DFT results

## monoclinic Fe5Co4Ge [C2/m, No. 12], (20-1) surface plane
DFT-r2SCAN results
surface energy: 2.53 J/m²